a (010)-oriented Sr5CaO6 surface (C2/m, No. 12) (t_film = 5.4 Å) was studied in MACE-MPA-0 (machine-learned potential), where its surface energy per unit area equals 1.2 J m⁻².